compound & symmetry & method & arithmetic mean of the Voigt and Reuss shear moduli [GPa] & Hill-averaged Young's modulus [GPa] & C$_{11}$ [GPa] & C$_{12}$ [GPa] & C$_{13}$ [GPa] & C$_{33}$ [GPa] \\
\hline
La$_2$CoCrO$_6$ & R$\bar{3}$, rhombohedral & GGA-PBEsol & 85.42 & 224.4 & 306.8 & 158.7 & 139.3 & 316.1 \\